Computed values

Calculations on As on N's site next to Ca on Ga's site in wurtzite GaN (P63mc) (charge 0, spin 1/2, about C3v symmetry, nucleus: As with 3 Ga at 2.28 Å and 1 Ca at 2.63 Å, part of the defect and with the most spin) with HSE06 (remark: the isotropic part lacks core polarization; in a test radical the isotropic part was over 25% off the all-electron value) yield a ⁷⁵As hyperfine principal component A_1 (ordered by increasing magnitude) of -236 MHz, an arsenic-75 hyperfine tensor eigenvalue with the middle absolute value of -236 MHz and a ⁷⁵As A-tensor principal value A_3 (ordered by increasing magnitude) of 470 MHz.
With rev-vdW-DF2, we obtain for N ingress at the Al-terminated (110) face of Al3Ta (3 N adatoms per cell (4.3 per nm²), the least tightly bound one going from its lowest-energy absorbed state up to 2.15 Å deep to the lowest-energy one 2.15–5 Å deep, the rest staying on the surface) (remark: not checked against measurements) an overall activation energy (no ZPE) of 1.57 eV, a ΔE_ZPE (transition state minus initial state) of -0.02 eV and a pre-exp. factor (300 °C) of 7.2e+12 s⁻¹.
With B3LYP-D4/C-PCM, we obtain for the second intermediate in the aqueous cleavage of the Si-N bond of Si(NH2)3-NH2 (a cluster model of silicon nitride) by acid hydrolysis with H3O⁺ (2 further explicit waters, etchant at 1 mol/L, associative path; at this point: adduct) a r(Si–N_leaving) of 1.989 Å, a new Si–O bond length of 1.664 Å and an angle between the newly formed bond and the leaving-group bond of 92 °.
Calculations on the TiN/o-Hf0.5Zr0.5O2/TiN stack in short circuit ((001)-oriented Pca2_1 film, N-terminated (111) electrodes) (8 cation planes thick, ordered alloy, rock-salt TiN strained to fit the film, abrupt single-domain model, polarization counted from cubic fluorite, with 1/2 O added and 1/2 H added for each outermost cation at its top interface, polarized away from the top interface) with HSE06 band edges on the r2SCAN+rVV10 line-up (remark: this method missed its lab check; an electrode reconstructed) yield a φ_Bn at the interface where P points from the electrode into the film of 3.73 eV, a Φ_n (P pointing toward the interface) of 4.81 eV, a φ_Bp at the interface where P points from the electrode into the film of 2.09 eV and a hole SBH at the interface on the head side of the polarization vector of 1.01 eV.
Calculations on the surface reaction SiHCl3* ⟶ SiHCl2* + Cl* over Si-terminated MnP-type RhSi (011) (b < a < c) bearing 12.6 Si per nm² of precoverage (A = 1.58 nm²) with harmonic transition-state theory on rev-vdW-DF2 (remark: this method missed its lab check on clean surfaces' barriers; the surface itself rearranges; the search may have missed a lower arrangement of the layer; the saddle is mainly another motion than the bond's breaking) yield a log10 k_b (s⁻¹ per site, unit coverages) at 300 °C of 1.6.
With rev-vdW-DF2, we obtain for the reaction HCOOH* → CHOH* + O* on Pt(111) (remark: this method missed its lab check) a forward activation barrier from the adsorbed reactant of 1.47 eV and an E_TS relative to the gas-phase reactant of 0.86 eV.
Calculations on a Na monomer on Au(100) with PBEsol (remark: the same calculation in r2SCAN+rVV10 missed its lab check on metal adatoms) yield an energy of adsorption from the free atom (negative for stable adsorption) of -2.538 eV.
Calculations on the reaction Si-O + H2 → Si-H + H-O of one molecule with one Si-O bond in amorphous SiO2 of low density (at one 1.61 Å bond picked as typical, with the attacked Si bonded to 4 O, and the leaving O to 2 Si at an angle of 146° to the bond) with r2SCAN+rVV10 (remark: this method missed its lab check on reaction energies; the glass is a bond-switching model; the attacked bond doesn't fully break) yield a reaction Gibbs energy at 25 °C and 1 bar partial pressure of each gas of 2.25 eV, a reaction Gibbs energy at 400 °C and 1 bar partial pressure of each gas of 2.71 eV and a reaction Gibbs energy at 900 °C and 1 bar partial pressure of each gas of 3.33 eV.
With a mean-field microkinetic model on rev-vdW-DF2 (worse than guessing on published processes), we obtain for thermal ALD of Ni2Si on Ni-terminated δ-Ni2Si(100) (axes b < a < c) from Ni(EtCp)2, then SiH3CH3 (doses: 10 Pa for 2 s then 100 Pa for 10 s, with 5 s purges) (remark: this model missed its lab check; growth from the precursor alone may be false; the model has no sink for the precursor's carbon, so any that stays limits growth; saturation is unsure, as dense layers rebuild the surface; no growth of Ni2Si, with solid C favoured; that may be false, as this functional puts deposition too far uphill; not yet steady) a net areal density of Si atoms added per cycle at 300 °C of 0.0098 atoms/nm².
With HSE06, we obtain for the silver interstitial (Ag_i) in ordered In0.25Al0.75P (P-43m, no. 215) (ordered alloy) a d_NN(Ag–P) at q = +1 of 2.52 Å and a d_NN(Ag–P) at q = -1 of 2.43 Å.
Calculations on (Mg, Mo) co-doped layered hexagonal GaN with 6.25% Mg and 2.08% Mo on the cation sites, layers held flat (stress-free, Ga44Mg3MoN48 SQS supercell, one configuration) with r2SCAN (remark: not checked against measurements) yield an energy difference from the wurtzite phase, E − E_wurtzite of 418.9 meV per formula unit.
With detailed balance with unit sticking on RPBE//rev-vdW-DF2, we obtain for Al(CH3)Cl2/NiAl(100) (Al-terminated) (remark: the same calculation in rev-vdW-DF2 missed its lab check on binding energies) a log10 of the desorption rate constant in s⁻¹ at 200 °C of -0.3, a log10 of the desorption rate constant in s⁻¹ at 300 °C of 2.7 and a log10 of the desorption rate constant in s⁻¹ at 400 °C of 4.8.
With HSE06, we obtain for C on B's site next to a vacancy of B in h-BN (P63/mmc) (at the measured lattice, charge -1, spin 1/2, about Cs symmetry, nucleus: N with 2 B at 1.39 Å, with the most spin) a ¹⁴N A-tensor eigenvalue of smallest magnitude of 81.5 MHz, a nitrogen-14 hyperfine interaction tensor eigenvalue with the middle absolute value of 84.8 MHz, a largest-magnitude principal value of the ¹⁴N hyperfine tensor of 151 MHz and a core contribution to A_iso(¹⁴N) of -22.2 MHz.
Calculations on the reaction Y-O + NH3 → Y-NH2 + H-O of one molecule with one Y-O bond in amorphous Y2O3 (mean over 3 typical bonds) with rev-vdW-DF2 on r2SCAN+rVV10 geometries (remark: barely checked against measurements; a learned potential made the glass; probably about 0.2 eV too low, to judge by coupled cluster on molecules; the search is unsure in glasses with a metal; many such bonds gave no path; at some sites the attacked bond doesn't fully break; at some sites it includes a lasting rearrangement of the glass) yield an energy of the transition state with respect to the separated reactants (free molecule and glass) of 1.78 eV.
With PBEsol, we obtain for the band of the bend of CH bonded to two C (the 7th highest in wavenumber of 7 such; one mode per cell) at the reacting site after the step Si-H* + CoCp2 → Si-C5H5* + CoH(C5H5) on Si(100)-(2×1), with one H on each dimer atom (1.2 nm² cell) (remark: not checked against measurements; the product may have lower forms) an out-of-plane IR intensity per cell of 1.1 km/mol.
Calculations on a vacancy of O next to a vacancy of O in HfZrO4 (Pc) (on the O site with 2 Hf + 1 Zr neighbours at a mean 2.11 Å and the O site with 2 Hf + 2 Zr neighbours at a mean 2.19 Å, net spin 1 μB at charge -1 and 0 μB at charge -2, in a metastable form at charge -1) with r2SCAN (remark: one charge is never the lowest (negative U); such energies were too low in their lab check) yield a vertical defect-to-conduction-band transition energy, initial charge -2 of 1.10 eV.
With HSE06 on r2SCAN+rVV10 geometries, we obtain for (Ga, Gd) co-doped layered hexagonal AlN with 8.33% Ga and 8.33% Gd on the cation sites, layers held flat (stress-free, Al40Ga4Gd4N48 SQS supercell, one configuration) (remark: not checked against measurements; 4f levels left out) a valence-band maximum relative to that of the wurtzite phase, aligned at the anions of 0.84 eV and a CBM relative to wurtzite CBM (aligned at the anions) of 0.12 eV.
With r2SCAN+rVV10, we obtain for the reaction N-H* + AlHMe2 → N-AlMe2* + H2 (first ligand exchange) on β-Si3N4(0001) slab with 6.0 NH2 and 6.0 NH surface sites per nm² (simulation cell of area 1.50 nm²) a slab HOMO energy vs. vacuum after reaction (any gas-phase product removed) of -4.44 eV, a vacuum-aligned lowest empty level of the slab after reaction and purge of any gaseous product of -0.80 eV and a change in slab dipole per cell along the outward normal from before to after the step, once any volatile product has left of -0.16 e Å.
Calculations on aqueous-phase [In(H2PO4)3(H2O)3] (octahedral, singlet, ligand bound by 3 phosphoryl O, protonated at phosphoryl O ×6; ligand, in any protonation state: phosphate) with ωB97M-V/SMD//B3LYP-D4 with 12 explicit outer waters yield a total outer-water charge (IAO) of 0.42 e.
With LAK on r2SCAN geometries, we obtain for heavily Se-doped In2O3 (Ia-3) with 3.12% substitution on the In sublattice (9.5×10²⁰ cm⁻³) (periodically repeated neutral dopants, site with 6 O neighbors and point symmetry 1, r2SCAN lattice constants of the pristine host, no SOC) (remark: the same calculation in HSE06 missed its lab check; another form is close in energy, and other methods may prefer it) a calculated change in E_g with doping (host-like valence edge to host-like conduction edge) of 0.190 eV.
Calculations on the aqueous oxidation of the In-As bond of In(OH)2(H2O)-AsH2 (a cluster model of InAs) by H2O2 with H3O⁺ (3 further explicit waters, etchant at 1 mol/L, its parts already together, a second alternative to the lowest path found, multistep oxidation) with r2SCAN-D4/SMD//B3LYP-D4 (remark: this method missed its lab check; the metal has fewer neighbors than in many solids, so may react far more easily than its film; the metal may hold too few waters; ωB97M-V's barriers on metals are below measured ones) yield an overall free-energy barrier ΔG‡ (25 °C, largest climb from the reactants or any earlier minimum) of 69.7 kJ/mol.
With RPBE ΔSCF on r2SCAN+rVV10 geometries, we obtain for a surface W atom (bonded to 10 W, and to Ru of the adsorbate; level with the adsorbate-free surface's top heavy atom; one of 2 alike) beside intact adsorbed RuCp2 on uncovered (110) face of tungsten (areal coverage of 0.88 per square nanometer) (remark: its lab check passed, but had no case like this; partly dissociated, with a bond stretched by over 18%) a W 4f7/2 core-level binding energy relative to E_F (calibrated against one experimental peak) of 31.25 eV and a W 4f7/2 chemical shift referenced to the substrate's own W 4f7/2 line of -0.14 eV.
With r2SCAN, we obtain for a freestanding [10-10]-oriented nanowire, 0.77 nm in diameter, of Re (P63/mmc, no. 194) (15 atoms in one repeat length) (remark: not checked against measurements) a formation energy per atom relative to the parent bulk crystal at 0 K of 1.707 eV atom⁻¹ and an excess energy normalized by the nominal surface area at 0 K of 3.57 J/m^2.
With r2SCAN on HSE06 geometries, we obtain for vanadium on a lattice site in diamond (C) (charge 0, spin 1/2, about D2d symmetry, nucleus: C with 4 C at 1.54 to 1.56 Å, 2.96 Å from the atom with the most spin, mean of 8 alike) a Voronoi spin population of the atom of 0.001 electrons.
With r2SCAN molecular dynamics, we obtain for the N PKA in N2 O1 Si2 (single 29.7 eV recoil event, 200-atom sinoite supercell with a > b > c at 0 K, struck atom 3-fold coordinated by Si, momentum along [0.71 -0.33 1], at 32° to the direction of a bonded atom, initial line of flight passing 0.9 Å from the Si atom 1.4 Å ahead) an instantaneous KE of the primary recoil (t = 26.31 fs) of 7.74 eV, an instantaneous KE of the primary recoil (t = 38.43 fs) of 4.80 eV, an instantaneous KE of the primary recoil (t = 57.6 fs) of 1.27 eV, an instantaneous KE of the primary recoil (t = 87.22 fs) of 1.43 eV, an instantaneous KE of the primary recoil (t = 132.2 fs) of 0.21 eV and an instantaneous KE of the primary recoil (t = 196.45 fs) of 0.22 eV.
With LAK on r2SCAN geometries, we obtain for a Ga atom (bonded to 4 O; 3.88 Å from the defect) (the higher in coupling of 2 such) at an O vacancy holding two H (charge +2; as one H on metal and a hydroxyl; the missing O was bonded to 3 Ga; nearest metals Ga at 2.0 Å, Ga at 2.1 Å, Ga at 2.3 Å, Ga at 2.8 Å and Ga at 3.1 Å) in amorphous In-Ga-O with In:Ga = 1:2 (remark: such values missed their lab check; a learned potential made the glass) a quadrupole interaction constant C_Q of the ⁷¹Ga nucleus of 11.1 MHz.
With RPBE ΔSCF on r2SCAN+rVV10 geometries, we obtain for a surface Ta atom (bonded to H and 3 N, and to O of the adsorbate; level with the adsorbate-free surface's top heavy atom; one of 2 alike) beside reacted MeOH (split into CH3O (on Ta) and H (on Ta)) on bare θ-TaN(0001), ending in Ta (areal coverage of 1.12 per square nanometer) (remark: its lab check passed, but had no case like this; the surface is metastable, as it has a lower form; other products may be lower) a Ta 4f7/2 chemical shift referenced to the substrate's own Ta 4f7/2 line of -0.37 eV.
With r2SCAN+rVV10, we obtain for the band of the bend of CH bonded to two C and Ir (mixed with the C-C stretch of CH bonded to two C and Ir; the 4th highest in wavenumber of 5 such; 4 modes per cell) at the reacting site before the step C5H5* + H* → CpH (earlier: CpH dissociates at a bond to H) on bare Ir(111) (1.0 nm² cell) (remark: such values missed their lab check in r2SCAN+rVV10) a lowest harmonic frequency in the band of 929 cm^-1 and a highest harmonic frequency in the band of 970 cm^-1.
Calculations on wurtzite-type GaN with lutetium substituted on 33.3% of the cation sites ((0001) film, ε_xx = ε_yy = +1%, single SQS cell (Ga32Lu16N48), lowest unconstrained switching pathway found, 48 f.u. switched) with r2SCAN+rVV10 yield a volume per cation site at the transition state of 26.26 Å^3, a saddle-point c/a ratio of 1.555 and a calculated band gap E_g (at the transition state) of 2.00 eV.
With PBEsol ΔSCF on HSE06 geometries, we obtain for an O atom (bonded to 1 Si at 1.65 Å, 1 Hf at 2.08 Å and 1 Zr at 2.31 Å; 3.2 Å from the defect's centre; 0.9 Å into the orthorhombic Hf0.5Zr0.5O2 from the interface) at an O vacancy (charge +2; 1.9 Å into the amorphous SiO2 from the interface) in a stack of interface model of orthorhombic Hf0.5Zr0.5O2(100) on a-SiO2 (remark: atoms' shifts narrowly missed their lab check; one small model of the interface; the alloy is an ordered stand-in; includes a wider rearrangement of the stack; atoms move off their sites; the defect has rebonded away from its first site) an O 1s core-level binding-energy shift relative to the mean line inside the defect-free orthorhombic Hf0.5Zr0.5O2 of 1.38 eV, an initial-state component of the O 1s BE shift with respect to the mean line in undefected orthorhombic Hf0.5Zr0.5O2 of 0.77 eV and a final-state contribution to the O 1s core-level shift relative to the average line inside defect-free orthorhombic Hf0.5Zr0.5O2 of 0.61 eV.
Calculations on the gas-phase protolysis TiBr2I2 + HI → TiBrI3 + HBr with ωB97M-V//ωB97X-D3(BJ) (remark: this method missed its lab check on activation energies) yield an enthalpic barrier at 298 K from infinitely separated reactants along the singlet reaction path of 71.6 kJ/mol.
Calculations on the P42/mnm phase of SnO2 in which arsenic substitutes for 2.08% of the tin atoms (5.7×10²⁰ dopants per cm³) (periodic charge-neutral doping, pristine r2SCAN lattice constants, SOC not included) with LAK on r2SCAN geometries (remark: not checked against measurements) yield an E_F − E_C (undoped host with the same number of electrons in jellium) of 0.862 eV.